Simulation summary

HSE06 ΔSCF on r2SCAN+rVV10 geometries run on hydroxylated monoclinic HfO2(-111), with 2.3 terminal OH, 2.3 bridging OH and 2.3 H2O per nm², Cl atom (bonded to Hf of the surface; accepting an H bond from O; Cl-surface Hf 2.56 Å) of reacted Si2Cl6 (split into Cl4Si2 (on O) and 2 × Cl (on Hf)), coverage 0.76 per nm² (remark: not checked against measurements; other products may be lower) finished: Cl 2p3/2 BE shift (reference: Cl attached to Si in Si2Cl6 vapor) = -3.85 eV
PBEsol ΔSCF on r2SCAN+rVV10 geometries run on hydroxylated anatase TiO2(001) surface (4.7 terminal OH/nm²), Cl atom (bonded to Si, and to Ti of the surface; one of 2 alike) of intact adsorbed SiCl4, adsorbed at an areal density of 0.78/nm² (remark: not checked against measurements; the real surface's full reconstruction is left out) finished: Cl 2p3/2 BE shift (reference: Cl attached to Si in SiCl4 vapor) = -2.03 eV